| formula | system | functional | remark | result |
|---|---|---|---|---|
| one Cr atom on free-standing pristine monolayer 1T-HfS2 | - | RPBE on r2SCAN+rVV10 geometries | the same calculation in r2SCAN+rVV10 missed its lab check; may not be converged | relative energy of the permeation transition state (reference: isolated atom) 0.78 eV |
| gaseous Hf(OMe)3(OSiMe3) | - | PBE0-D3(BJ) | - | dipole moment 0.84 D; orbital energy of the HOMO -7.61 eV; calculated HOMO/LUMO gap, ΔEH-L 7.25 eV; zero point energy 626.7 kJ/mol; standard-state entropy at 298 K 657 J/(mol K); harmonic ν̃ of the most intense IR band 1228 cm^-1 |
| palladium cluster containing 4 atoms, supported on ruthenium(0001) | lowest-energy 3D or upright configuration | r2SCAN+rVV10 | - | d_min(Pd-Pd) in the cluster 2.59 Å; d_min to surface Ru 2.57 Å; qB(cluster) -0.48 e; Hirshfeld net spin population N↑ − N↓ of the cluster 0.0 μ_B; cluster/support interaction energy with the isolated cluster kept at its adsorbed geometry (positive for attraction) 8.68 eV |
| amorphous 3:1:2 indium-gallium-zinc oxide | Zn atom (bonded to 4 O; 2.90 Å from the defect) at interstitial H (charge -1; as H on metal; nearest metals Zn at 1.7 Å, In at 2.0 Å, Ga at 2.9 Å, Zn at 2.9 Å and Zn at 3.2 Å) | r2SCAN | not checked against measurements; a learned potential made the glass; usually not the lowest form at this charge; without the cell's charged background, about 0.2 eV higher per unit of positive charge; with the core hole its sign may differ | Zn 1s XPS binding energy shift (initial-state approximation) referenced to the mean of all Zn sites in the defect-free film 0.12 eV; ΔEB(Zn 1s, initial state) with respect to the same site in the defect-free cell 0.03 eV |
| gaseous NiCp | name: (cyclopentadienyl)nickel | B2GP-PLYP-D3(BJ)//ωB97X-D3(BJ) | not checked against measurements | E(neutral) − E(anion) with both at the neutral equilibrium geometry 0.64 eV |
| amorphous In-Ga-Zn oxide (In:Ga:Zn = 1:1:4) | O atom (bonded to 4 Zn; 2.83 Å from the defect) at an O vacancy holding two H (charge 0; as two H on metals; the missing O was bonded to 2 Ga and 1 Zn; nearest metals Zn at 1.9 Å, Ga at 1.9 Å, Ga at 2.1 Å, Ga at 3.0 Å and Ga at 3.1 Å) | r2SCAN | such values missed their lab check; a learned potential made the glass; includes a lasting rearrangement of the glass; the sign means little, as η is near 1 | C_Q(¹⁷O) -1.22 MHz; EFG asymmetry parameter η 0.95 |
| amorphous SiO2 (OH/Si = 1/6, modeled as Si36O75H6) | reaction Si-OH + H2O → Si-OH + H2O of one molecule with one Si-OH bond, cleavage of one 1.62 Å bond chosen for a low-lying transition state, between an attacked Si bonded to 4 O and a leaving O bonded to 1 H and 1 Si with a bond angle of 114° | PBE0-D3(BJ) on r2SCAN+rVV10 geometries | not checked against measurements; the glass is a bond-switching model | initial-state energy (molecule next to the bond) referenced to the free gas and the bare glass -0.76 eV |
| bare (100)-oriented TiN surface | recoil ejection of N from the surface, kick 25° from the outward normal at a random open azimuth to the N atom, which has 5 N-Ti bonds to the surface and is outermost, 0.71 nm² cell at 0 K, one trajectory after a recoil of 11.89 eV | r2SCAN molecular dynamics | - | upward displacement of the N atom at 5.01 fs 0.57 Å; upward displacement of the N atom at 9.64 fs 1.06 Å; upward displacement of the N atom at 14.8 fs 1.53 Å; upward displacement of the N atom at 21.84 fs 2.07 Å; upward displacement of the N atom at 30.16 fs 2.55 Å; upward displacement of the N atom at 41.08 fs 3.06 Å |
| gas-phase dissociative ionization e⁻ + Sr(C5Me5)2 → Sr(C5Me5)⁺ + C5Me5 + 2 e⁻ | - | ωB97M-V//ωB97X-D3(BJ) | not checked against measurements | Eth (thermochemical, 0 K) 8.04 eV |
| neutral F atom interacting with a neutral Bi atom in vacuum | most stable electronic state found, E = 0 for the dissociated atoms | scalar-relativistic r2SCAN | not checked against measurements | potential energy of interaction with the atoms 0.6 Å apart 657.5 eV; potential energy of interaction with the atoms 0.7 Å apart 385.3 eV; potential energy of interaction with the atoms 0.8 Å apart 235.9 eV |
| clean Mo(110) surface | C atom (bonded to H, O and C, and to 2 Mo of the surface) of intact adsorbed MeCHO, 0.89 nm⁻² coverage | r2SCAN ΔSCF on r2SCAN+rVV10 geometries | not checked against measurements | core-level C 1s binding-energy shift (relative to C bonded to H, O and C in gaseous MeCHO, after adding the adsorbate-free surface's work function) -3.97 eV; initial-state part of the C 1s shift (relative to C bonded to H, O and C in gaseous MeCHO, after adding the adsorbate-free surface's work function) 0.40 eV; final-state (screening) part of the C 1s shift (relative to C bonded to H, O and C in gaseous MeCHO, after adding the adsorbate-free surface's work function) -4.37 eV |
| Cu2O(100) with 5.6 bridging OH/nm² (model of native copper oxide) | reaction [C4H9O3P]H* + HfCl4 → [C4H9O3P]HfCl3* + HCl at a full inhibitor layer of butylphosphonic acid (bound by BuPO3H2 + OH* → PC4H10O3* + H2O; 5.6 per nm²), less one molecule per cell,, lateral cell area 1.43 nm², under 10 Pa of gas | transition-state theory on r2SCAN+rVV10 | not checked against measurements; from a constrained structure, not a true saddle; the reference layer relaxed to a lower form; with estimated vibrations | lg(A/s⁻¹) for the forward reaction of the adsorbed reactant, T = 250 °C 12.5; log10[k(250 °C)/s⁻¹] for the adsorbed precursor state reacting -0.5 |